- VCu3Se3S in #160: DFT-LDA (remark: doubtful: it includes the strain energy of another functional's geometry) mixing energy relative to Cu3VSe4 and Cu3VS4 in the P-43m structure -2.740 meV/atom